Relaxed structures from a DFT study of these cases:
- an O vacancy with added 2 F near the interface of orthorhombic HfO2(100) on amorphous SiO2
- an O vacancy near the interface of orthorhombic HfO2(100) on amorphous SiO2

They can include metastable forms and reference structures, such as a clean host or a free molecule. Learned potentials proposed many of the starting structures, and made any amorphous part.

A periodic cell (F2Hf50O173Si37), relaxed in r2SCAN:
262
Lattice="11.2608 0 0 0.0512 11.2991 0 0 0 25.829" pbc="T T T"
O 11.145 10.245 0.026
O 6.697 1.097 0.135
O 2.859 6.023 0.182
O 4.922 7.655 0.214
O 9.266 1.921 0.293
O 0.325 6.771 0.326
O 7.229 8.854 0.261
O 4.859 4.158 0.411
O 2.437 10.929 0.365
Hf 2.401 1.855 0.931
Hf 9.069 4.125 0.944
Hf 1.08 4.962 0.943
Hf 3.54 9.313 1.077
Hf 11.252 8.593 1.174
Hf 6.805 10.704 1.236
Hf 5.877 2.806 1.345
Hf 4.622 5.887 1.285
Hf 10.421 0.633 1.429
Hf 8.201 7.397 1.397
O 8.752 10.723 1.741
O 4.226 1.606 1.759
O 10.861 3.695 1.834
O 6.558 6.206 1.869
O 1.849 8.43 1.885
O 0.951 1.109 2.435
O 7.675 3.329 2.408
O 2.022 3.414 2.42
O 5.322 10.056 2.369
O 9.901 7.915 2.545
O 8.865 5.6 2.569
O 4.155 7.898 2.639
O 6.462 1.025 2.723
O 3.238 5.584 2.671
O 10.995 10.206 2.661
O 0.732 6.111 2.943
O 5.301 4.004 3.025
O 7.495 8.645 2.987
O 3.02 10.684 2.971
O 9.768 1.633 3.114
Hf 4.586 0.519 3.575
Hf 0.27 2.861 3.603
Hf 7.044 5.106 3.636
Hf 2.425 7.307 3.603
Hf 9.244 9.684 3.703
Hf 5.655 8.562 3.939
Hf 7.919 1.825 4.016
Hf 3.433 4.076 4.015
Hf 10.28 6.294 4.005
Hf 1.267 10.858 3.951
O 3.503 1.987 4.437
O 10.309 4.237 4.515
O 5.819 6.505 4.471
O 1.27 8.77 4.498
O 8.08 11.075 4.529
O 0.51 1.304 4.997
O 7.278 3.578 5.049
O 9.546 8.099 5.039
O 5.067 10.322 4.967
O 2.738 5.82 5.115
O 1.679 3.553 5.214
O 8.445 5.83 5.199
O 3.94 8.04 5.225
O 10.682 10.363 5.247
O 6.163 1.313 5.324
O 2.497 11.081 5.631
O 4.667 4.269 5.719
O 0.173 6.531 5.724
O 6.943 8.81 5.675
O 9.135 2.05 5.756
Hf 2.313 1.81 6.246
Hf 0.086 8.626 6.245
Hf 9.075 4.1 6.281
Hf 4.577 6.332 6.263
Hf 6.823 10.878 6.281
Hf 3.66 9.65 6.533
Hf 10.333 0.667 6.591
Hf 8.12 7.431 6.573
Hf 5.835 2.875 6.681
Hf 1.371 5.14 6.65
O 6.419 6.277 7.111
O 1.909 8.553 7.137
O 4.1 1.791 7.193
O 10.903 3.99 7.169
O 8.644 10.842 7.182
O 0.84 1.175 7.556
O 9.892 7.972 7.641
O 5.382 10.196 7.567
O 7.622 3.447 7.703
O 3.15 5.694 7.678
O 8.771 5.698 7.823
O 11.03 10.207 7.804
O 1.993 3.434 7.927
O 4.267 7.975 7.851
O 6.441 1.178 8.002
O 3.039 10.835 8.15
O 0.784 6.302 8.343
O 7.556 8.571 8.329
O 9.76 1.766 8.432
O 5.261 4.049 8.389
Hf 0.196 2.913 8.925
Hf 6.936 5.247 8.89
Hf 2.509 7.46 8.858
Hf 9.228 9.765 8.862
Hf 4.558 0.632 8.994
Hf 1.284 10.823 9.102
Hf 10.198 6.446 9.182
Hf 5.75 8.682 9.23
Hf 7.875 1.947 9.321
Hf 3.449 4.153 9.319
O 5.685 6.62 9.693
O 10.322 4.399 9.825
O 1.307 8.827 9.753
O 3.65 2.2 9.975
O 8.294 11.259 9.991
O 0.757 1.237 10.058
O 5.388 10.458 10.084
O 2.733 5.915 10.259
O 9.618 8.21 10.256
O 10.686 10.411 10.336
O 7.286 3.753 10.369
O 8.404 6.009 10.379
O 6.201 1.508 10.646
O 1.616 3.587 10.598
O 3.897 8.289 10.58
O 3.029 11.178 10.584
O 4.67 4.402 11.049
O 0.063 6.628 11.007
O 7.03 8.932 10.978
O 9.141 2.269 11.102
Hf 2.254 1.62 11.406
Hf 9.02 4.294 11.466
Hf 4.458 6.46 11.459
Hf 0.065 8.741 11.452
Hf 6.721 10.978 11.636
Hf 9.885 0.466 11.664
Hf 1.231 5.278 11.835
Hf 8.208 7.546 11.846
F 1.433 10.316 11.946
Hf 5.882 3.08 12.061
O 6.381 6.372 12.159
Hf 3.379 9.647 12.206
F 1.875 8.033 12.277
O 0.297 1.481 12.512
O 10.819 3.995 12.494
O 8.347 11.285 12.634
O 3.018 5.794 12.828
O 9.905 8.08 12.903
O 3.329 0.857 12.991
O 8.761 5.772 12.982
O 10.645 10.327 12.987
O 5.147 10.369 12.993
O 5.98 1.294 13.096
O 1.886 3.267 13.236
O 7.436 3.781 13.203
O 4.617 7.74 13.186
Si 0.281 2.84 13.354
O 4.474 3.353 13.525
Si 6.098 7.222 13.586
O 7.3 8.253 13.571
Si 4.723 0.514 13.754
O 0.804 5.848 13.762
Si 7.795 5.118 14.132
Si 10.239 9.206 14.057
O 2.77 9.727 14.118
Si 2.287 6.071 14.323
Si 3.129 3.458 14.366
O 6.467 5.981 14.614
O 10.994 2.624 14.814
O 0.346 8.716 14.752
O 2.881 4.83 15.173
O 2.536 7.372 15.217
Si 1.915 8.869 15.155
O 9.136 9.511 15.185
O 4.726 0.633 15.387
O 2.819 2.298 15.459
O 8.673 4.934 15.474
O 0.367 0.241 15.945
Si 11.013 1.714 16.146
Si 4.066 1.789 16.351
O 5.007 3.123 16.514
O 9.524 7.286 16.465
O 9.459 1.518 16.551
Si 9.386 5.7 16.721
Si 9.2 8.864 16.675
O 1.835 9.491 16.666
O 10.777 4.936 17.04
Si 0.594 10.421 17.126
O 0.54 2.56 17.28
O 7.456 3.045 17.26
O 10.462 9.601 17.402
O 7.786 9.074 17.475
Si 6.003 3.553 17.717
Si 8.636 2.111 17.803
O 3.654 1.351 17.863
Si 11.036 3.727 18.102
O 6.07 5.123 18.141
O 8.607 5.517 18.11
O 0.933 11.248 18.479
O 7.979 0.892 18.625
O 9.677 3.015 18.67
Si 7.059 8.85 18.932
O 5.545 2.714 19.019
Si 7.315 5.753 19.012
O 5.441 9.001 19.175
Si 4.239 1.816 19.323
O 0.645 4.241 19.336
O 7.295 7.319 19.342
O 1.192 6.844 19.655
Si 8.399 0.062 19.943
O 7.76 9.903 19.944
Si 0.322 10.908 19.937
O 10.032 11.24 19.983
O 4.712 0.513 20.129
O 0.509 9.328 20.086
Si 1.125 5.378 20.347
O 3.043 8.648 20.344
O 3.277 2.638 20.359
O 7.465 4.991 20.422
Si 1.506 8.172 20.538
Si 4.642 8.724 20.581
O 2.613 5.084 20.873
O 0.971 0.455 21.103
O 7.978 0.912 21.226
O 5.061 4.353 21.157
O 5.155 7.381 21.329
Si 3.552 3.895 21.385
Si 4.667 0.137 21.708
Si 6.553 4.585 21.689
O 0.171 5.452 21.66
O 4.988 9.857 21.691
O 1.075 7.873 22.074
O 3.245 0.447 22.345
O 7.154 3.226 22.292
Si 7.223 1.631 22.421
Si 1.672 0.674 22.526
O 5.753 0.978 22.555
O 6.471 5.739 22.827
Si 0.444 6.566 22.814
Si 5.44 6.992 22.879
O 3.37 3.676 22.987
O 1.38 2.154 23.119
O 4.061 6.671 23.643
O 1.211 10.896 23.634
O 10.341 6.749 23.654
O 6.159 8.197 23.719
O 8.099 1.381 23.766
O 1.595 6.169 23.862
Si 2.508 2.858 24.095
Si 2.797 6.945 24.651
O 3.31 1.746 24.927
O 2.62 8.477 25.137
Si 7.902 1.931 25.247
Si 10.135 6.437 25.245
Si 5.857 8.682 25.214
Si 1.131 11.083 25.221
O 1.873 3.587 25.46
O 10.628 4.785 25.494
O 7.412 3.434 25.595
O 5.187 10.111 25.584
O 0.58 1.254 25.743
O 8.59 5.898 25.797
O 9.639 7.991 25.823

A periodic cell (F2Hf50O173Si37, charge +1, net moment 1 μB), relaxed in r2SCAN:
262
Lattice="11.2608 0 0 0.0512 11.2991 0 0 0 25.829" pbc="T T T"
O 9.636 7.999 -0.001
O 11.151 10.25 0.024
O 6.71 1.1 0.115
O 2.857 6.03 0.173
O 4.92 7.665 0.214
O 9.272 1.935 0.322
O 0.323 6.775 0.328
O 7.226 8.855 0.267
O 4.849 4.155 0.418
O 2.441 10.93 0.373
Hf 2.409 1.854 0.931
Hf 9.073 4.135 0.945
Hf 1.079 4.965 0.928
Hf 3.54 9.304 1.061
Hf 11.251 8.597 1.168
Hf 6.806 10.712 1.224
Hf 5.883 2.806 1.336
Hf 4.615 5.892 1.271
Hf 10.431 0.626 1.423
Hf 8.196 7.4 1.395
O 8.756 10.71 1.738
O 4.233 1.601 1.767
O 10.864 3.709 1.841
O 6.55 6.198 1.867
O 1.848 8.436 1.888
O 0.955 1.106 2.442
O 7.677 3.337 2.413
O 2.025 3.414 2.421
O 5.332 10.068 2.383
O 9.901 7.916 2.544
O 8.859 5.604 2.572
O 4.154 7.903 2.638
O 6.481 1.029 2.698
O 3.243 5.587 2.67
O 11.004 10.204 2.664
O 5.3 3.984 3.038
O 0.733 6.116 2.95
O 7.49 8.624 3.006
O 3.028 10.683 3.015
O 9.777 1.627 3.116
Hf 4.609 0.526 3.575
Hf 0.273 2.856 3.592
Hf 7.031 5.11 3.625
Hf 2.418 7.311 3.593
Hf 9.244 9.673 3.689
Hf 5.638 8.571 3.941
Hf 7.928 1.826 3.99
Hf 3.425 4.068 3.997
Hf 10.272 6.293 3.995
Hf 1.273 10.847 3.957
O 3.474 1.966 4.432
O 10.301 4.229 4.511
O 5.798 6.505 4.476
O 1.253 8.757 4.502
O 8.068 11.065 4.513
O 0.516 1.298 5.009
O 7.277 3.57 5.043
O 9.531 8.091 5.041
O 5.051 10.329 5.003
O 2.735 5.821 5.115
O 1.67 3.552 5.204
O 8.432 5.823 5.197
O 3.926 8.062 5.239
O 10.674 10.352 5.239
O 6.151 1.312 5.269
O 4.649 4.257 5.721
O 0.157 6.52 5.729
O 6.917 8.8 5.691
O 2.45 11.046 5.717
O 9.127 2.028 5.756
Hf 2.308 1.805 6.239
Hf 4.557 6.336 6.248
Hf 0.073 8.611 6.238
Hf 6.832 10.873 6.235
Hf 9.074 4.086 6.257
Hf 10.349 0.644 6.57
Hf 5.846 2.877 6.618
Hf 1.358 5.131 6.628
Hf 8.092 7.412 6.566
Hf 3.639 9.644 6.581
O 4.136 1.711 7.121
O 6.397 6.218 7.103
O 1.903 8.519 7.135
O 8.652 10.793 7.144
O 10.892 3.97 7.163
O 0.855 1.145 7.575
O 9.865 7.941 7.632
O 5.402 10.212 7.626
O 7.614 3.439 7.69
O 3.15 5.654 7.685
O 8.749 5.673 7.819
O 4.262 7.957 7.848
O 11.023 10.185 7.798
O 6.528 1.152 7.897
O 1.981 3.412 7.893
O 0.761 6.249 8.348
O 7.504 8.541 8.345
O 9.772 1.736 8.41
O 5.239 3.943 8.415
O 3.079 10.741 8.366
Hf 9.19 9.724 8.821
Hf 4.743 0.623 8.883
Hf 0.192 2.889 8.91
Hf 6.918 5.215 8.871
Hf 2.49 7.423 8.852
Hf 1.239 10.805 9.12
Hf 10.167 6.386 9.161
Hf 7.933 1.923 9.273
Hf 3.408 4.075 9.283
Hf 5.684 8.69 9.264
O 3.379 1.943 9.683
O 5.667 6.599 9.667
O 1.23 8.756 9.705
O 10.273 4.33 9.83
O 8.266 11.216 9.937
O 0.637 1.229 10.078
O 2.7 5.841 10.237
O 9.559 8.152 10.227
O 5.131 10.443 10.233
O 10.667 10.357 10.318
O 7.264 3.696 10.353
O 8.364 5.958 10.384
O 6.224 1.425 10.495
O 1.603 3.534 10.62
O 3.833 8.202 10.552
O 4.643 4.365 11.04
O 11.281 6.56 11.017
O 6.929 8.933 10.98
O 9.074 2.195 11.146
O 2.31 10.838 11.179
Hf 4.448 6.412 11.4
Hf 11.269 8.67 11.364
Hf 2.116 1.568 11.497
Hf 8.973 4.264 11.495
Hf 9.903 0.407 11.644
O 4.071 1.916 11.668
Hf 6.684 10.965 11.655
Hf 1.22 5.231 11.821
Hf 8.163 7.543 11.831
Hf 5.867 2.973 11.89
O 6.341 6.395 12.148
F 1.781 8.146 12.25
Hf 3.477 9.528 12.31
O 10.801 3.958 12.499
O 0.234 1.446 12.599
O 8.439 10.967 12.556
O 3.02 5.807 12.793
O 9.84 8.129 12.855
O 10.979 10.224 12.882
O 8.725 5.784 12.976
O 4.997 10.666 13.008
O 6.222 1.294 13.084
O 7.354 3.818 13.15
O 4.599 7.806 13.141
O 1.875 3.157 13.312
Si 0.228 2.83 13.418
F 3.074 0.794 13.493
Si 6.065 7.241 13.575
O 7.257 8.277 13.56
Si 4.782 0.908 13.822
O 4.47 2.789 13.814
O 0.838 5.735 13.778
Si 10.311 9.212 13.997
Si 7.729 5.118 14.11
O 2.655 9.655 14.084
Si 2.324 5.999 14.31
Si 3.072 3.282 14.502
O 6.395 5.99 14.589
O 0.309 8.569 14.765
O 10.943 2.642 14.874
O 3.01 4.763 15.101
O 9.207 9.585 15.113
O 2.552 7.303 15.208
Si 1.866 8.778 15.164
O 4.799 0.75 15.462
O 8.603 4.938 15.453
O 2.716 2.252 15.691
O 0.329 0.243 15.955
Si 10.964 1.708 16.201
O 9.451 7.307 16.377
Si 4.059 1.794 16.496
O 9.407 1.513 16.587
O 4.897 3.195 16.642
Si 9.183 8.897 16.605
O 1.8 9.454 16.643
Si 9.338 5.725 16.681
O 10.731 4.953 16.993
Si 0.577 10.405 17.123
O 7.392 3.065 17.245
O 0.476 2.566 17.329
O 7.77 9.115 17.414
O 10.444 9.587 17.382
Si 8.577 2.151 17.818
Si 5.972 3.605 17.778
O 3.72 1.293 17.994
Si 10.975 3.774 18.099
O 8.585 5.556 18.084
O 6.053 5.176 18.175
O 0.955 11.222 18.466
O 7.935 0.948 18.669
O 9.607 3.083 18.665
Si 7.075 8.894 18.898
Si 7.317 5.8 19.02
O 5.577 2.762 19.098
O 5.461 9.048 19.186
O 0.596 4.308 19.314
O 7.316 7.368 19.323
Si 4.31 1.82 19.428
O 1.224 6.88 19.665
O 10.008 0.02 19.95
Si 8.418 0.091 19.947
O 7.818 9.918 19.903
Si 0.339 10.928 19.934
O 0.5 9.348 20.112
O 4.843 0.548 20.235
Si 1.111 5.411 20.343
O 3.309 2.623 20.434
O 7.47 5.035 20.429
O 3.06 8.695 20.361
Si 1.524 8.207 20.554
Si 4.665 8.747 20.591
O 2.583 5.066 20.878
O 1.018 0.465 21.093
O 5.048 4.416 21.17
O 7.99 0.878 21.266
O 5.168 7.386 21.32
Si 3.554 3.918 21.416
O 0.151 5.496 21.649
Si 6.553 4.603 21.686
O 5.02 9.845 21.735
Si 4.724 0.128 21.795
O 1.098 7.897 22.091
O 7.13 3.218 22.256
O 3.279 0.437 22.381
Si 7.246 1.632 22.445
Si 1.704 0.677 22.524
O 5.804 0.942 22.678
O 6.481 5.744 22.84
Si 0.442 6.592 22.811
Si 5.448 6.997 22.871
O 3.388 3.712 23.022
O 1.412 2.158 23.117
O 4.062 6.688 23.634
O 1.222 10.905 23.632
O 10.342 6.772 23.657
O 6.169 8.197 23.721
O 8.168 1.439 23.77
O 1.588 6.172 23.861
Si 2.524 2.867 24.102
Si 2.795 6.95 24.637
O 3.325 1.756 24.941
O 2.617 8.48 25.139
Si 10.132 6.447 25.242
Si 5.861 8.685 25.209
Si 1.139 11.086 25.217
Si 7.922 1.947 25.253
O 1.874 3.586 25.467
O 10.626 4.791 25.491
O 7.415 3.443 25.608
O 5.19 10.114 25.587
O 0.587 1.255 25.747
O 8.59 5.905 25.799

A periodic cell (F2Hf50O173Si37, charge +2), relaxed in r2SCAN:
262
Lattice="11.2608 0 0 0.0512 11.2991 0 0 0 25.829" pbc="T T T"
O 9.648 7.973 0.002
O 11.162 10.23 0.034
O 6.702 1.085 0.127
O 2.857 6.008 0.135
O 4.91 7.659 0.231
O 9.264 1.918 0.313
O 0.333 6.762 0.333
O 7.227 8.843 0.268
O 4.844 4.163 0.414
O 2.461 10.935 0.356
Hf 2.382 1.845 0.967
Hf 9.061 4.11 0.961
Hf 1.077 4.961 0.995
Hf 11.257 8.585 1.186
Hf 3.573 9.346 1.151
Hf 6.808 10.7 1.238
Hf 5.869 2.793 1.337
Hf 4.616 5.894 1.291
Hf 10.419 0.612 1.429
Hf 8.189 7.382 1.403
O 8.755 10.697 1.738
O 4.215 1.591 1.774
O 10.859 3.686 1.849
O 6.551 6.182 1.867
O 1.864 8.424 1.878
O 7.66 3.317 2.417
O 2.006 3.385 2.432
O 5.325 10.048 2.395
O 0.948 1.082 2.45
O 9.892 7.899 2.545
O 3.182 5.56 2.628
O 8.85 5.585 2.575
O 6.461 1.019 2.702
O 4.153 7.871 2.664
O 10.998 10.185 2.67
O 0.711 6.104 2.945
O 5.279 3.997 3.021
O 7.482 8.608 3.005
O 3.021 10.653 2.992
O 9.766 1.609 3.117
Hf 4.609 0.516 3.602
Hf 0.252 2.832 3.619
Hf 7.027 5.089 3.641
Hf 2.414 7.286 3.62
Hf 9.238 9.653 3.705
Hf 7.918 1.803 4.006
Hf 3.414 4.053 4
Hf 10.254 6.277 4.013
Hf 5.642 8.544 3.971
Hf 1.261 10.828 3.975
O 3.462 1.951 4.432
O 10.289 4.21 4.518
O 5.794 6.482 4.479
O 1.247 8.739 4.495
O 8.049 11.044 4.508
O 0.501 1.275 5.022
O 7.263 3.547 5.047
O 9.52 8.07 5.044
O 5.036 10.305 5.005
O 2.73 5.793 5.099
O 1.659 3.53 5.207
O 8.425 5.799 5.204
O 10.673 10.33 5.244
O 6.127 1.289 5.266
O 3.919 8.033 5.255
O 4.639 4.233 5.714
O 0.159 6.5 5.725
O 6.91 8.777 5.697
O 2.451 11.03 5.71
O 9.114 2.002 5.76
Hf 2.294 1.788 6.259
Hf 9.063 4.059 6.279
Hf 4.544 6.304 6.27
Hf 0.062 8.589 6.256
Hf 6.81 10.855 6.253
Hf 10.331 0.62 6.595
Hf 5.831 2.856 6.634
Hf 1.344 5.1 6.644
Hf 8.077 7.384 6.581
Hf 3.627 9.622 6.601
O 4.117 1.704 7.135
O 6.385 6.193 7.113
O 1.893 8.496 7.14
O 8.641 10.76 7.13
O 10.88 3.941 7.173
O 0.845 1.115 7.595
O 9.851 7.917 7.63
O 5.389 10.18 7.622
O 7.607 3.409 7.703
O 3.129 5.628 7.674
O 8.733 5.645 7.821
O 11.011 10.161 7.807
O 6.505 1.135 7.898
O 1.963 3.376 7.898
O 4.246 7.928 7.867
O 0.748 6.232 8.344
O 9.752 1.696 8.427
O 5.232 3.916 8.412
O 7.488 8.51 8.354
O 3.066 10.729 8.368
Hf 9.167 9.709 8.826
Hf 4.723 0.618 8.915
Hf 0.187 2.845 8.941
Hf 6.908 5.175 8.892
Hf 2.477 7.383 8.864
Hf 1.233 10.795 9.137
Hf 10.156 6.356 9.16
Hf 7.897 1.9 9.301
Hf 3.403 3.987 9.313
Hf 5.671 8.654 9.272
O 5.658 6.552 9.687
O 1.232 8.745 9.715
O 3.414 1.91 9.799
O 10.277 4.307 9.828
O 8.175 11.178 9.888
O 0.633 1.197 10.132
O 2.694 5.789 10.236
O 9.54 8.13 10.218
O 5.147 10.407 10.212
O 10.637 10.343 10.314
O 7.26 3.676 10.389
O 8.366 5.93 10.385
O 6.164 1.429 10.527
O 1.604 3.493 10.625
O 3.822 8.134 10.564
O 4.602 4.268 11.045
O 11.264 6.546 10.999
O 6.92 8.888 11.003
O 9.091 2.164 11.137
O 2.35 10.829 11.174
Hf 4.437 6.324 11.415
Hf 11.241 8.648 11.353
Hf 2.224 1.552 11.541
Hf 8.981 4.234 11.503
Hf 6.735 10.964 11.629
Hf 10.01 0.43 11.661
Hf 1.209 5.216 11.811
Hf 8.167 7.502 11.82
Hf 5.879 2.977 12.044
O 4.181 1.762 12.207
O 6.339 6.315 12.161
F 1.741 8.114 12.245
Hf 3.446 9.441 12.271
O 10.818 3.942 12.484
O 8.509 10.941 12.494
O 0.319 1.45 12.631
O 2.964 5.829 12.821
O 9.817 8.15 12.854
O 11.016 10.216 12.873
O 4.992 10.562 12.911
O 8.749 5.781 12.973
O 6.276 1.224 13.13
O 4.598 7.735 13.147
O 7.461 3.774 13.198
O 1.921 3.25 13.269
Si 0.294 2.852 13.415
F 2.906 0.657 13.599
Si 4.705 0.772 13.597
Si 6.059 7.171 13.577
O 7.233 8.242 13.552
O 0.75 5.827 13.736
O 4.578 3.464 13.753
Si 10.295 9.237 13.991
Si 7.801 5.1 14.139
O 2.661 9.606 14.056
Si 2.217 6.088 14.318
Si 3.129 3.506 14.453
O 6.455 5.963 14.614
O 0.28 8.621 14.794
O 10.988 2.702 14.864
O 9.178 9.614 15.093
O 2.823 4.883 15.199
O 2.492 7.354 15.244
Si 1.838 8.83 15.181
O 4.792 0.863 15.253
O 8.688 4.968 15.471
O 2.798 2.375 15.554
O 0.361 0.298 15.937
Si 11.007 1.766 16.186
Si 4.118 1.869 16.354
O 9.473 7.358 16.391
O 9.453 1.571 16.575
O 4.983 3.247 16.558
Si 9.182 8.947 16.598
O 1.803 9.524 16.647
Si 9.391 5.775 16.705
O 10.791 5.023 17.024
Si 0.576 10.472 17.117
O 7.449 3.127 17.25
O 0.538 2.617 17.304
O 7.765 9.156 17.4
O 10.434 9.664 17.361
Si 6.01 3.647 17.741
Si 8.628 2.201 17.812
O 3.756 1.355 17.854
Si 11.039 3.812 18.092
O 8.621 5.598 18.098
O 6.079 5.216 18.154
O 0.945 11.281 18.468
O 7.973 0.995 18.649
O 9.671 3.119 18.66
Si 7.069 8.932 18.88
O 5.572 2.794 19.042
Si 7.334 5.842 19.008
O 5.452 9.073 19.158
Si 4.286 1.86 19.325
O 0.676 4.311 19.309
O 7.323 7.41 19.312
O 1.248 6.905 19.65
Si 8.419 0.128 19.931
O 7.79 9.969 19.887
Si 0.334 10.949 19.928
O 10.004 0.024 19.966
O 0.506 9.367 20.083
O 4.756 0.57 20.15
O 3.296 2.672 20.349
Si 1.153 5.436 20.326
O 7.474 5.077 20.419
O 3.06 8.736 20.373
Si 1.528 8.233 20.541
Si 4.668 8.794 20.571
O 2.624 5.121 20.887
O 1.01 0.467 21.104
O 7.997 0.928 21.245
O 5.075 4.384 21.19
O 5.174 7.435 21.308
Si 3.562 3.925 21.379
O 0.164 5.506 21.617
Si 4.707 0.188 21.724
Si 6.578 4.631 21.682
O 5.035 9.908 21.697
O 1.083 7.918 22.078
O 7.204 3.277 22.276
O 3.282 0.481 22.379
Si 7.25 1.681 22.417
Si 1.701 0.666 22.528
O 5.774 1.047 22.58
O 6.487 5.784 22.827
Si 0.436 6.599 22.78
Si 5.456 7.032 22.849
O 3.349 3.7 22.986
O 1.387 2.127 23.166
O 4.065 6.707 23.608
O 10.344 6.751 23.649
O 1.247 10.877 23.637
O 6.147 8.229 23.725
O 8.126 1.423 23.765
O 1.586 6.168 23.826
Si 2.505 2.881 24.093
Si 2.794 6.927 24.596
O 3.359 1.813 24.964
Si 7.906 1.932 25.249
Si 10.142 6.424 25.229
O 2.595 8.439 25.168
Si 5.848 8.681 25.224
Si 1.14 11.071 25.218
O 1.858 3.586 25.476
O 10.639 4.778 25.514
O 7.401 3.428 25.62
O 5.176 10.107 25.622
O 0.59 1.24 25.751
O 8.604 5.882 25.801
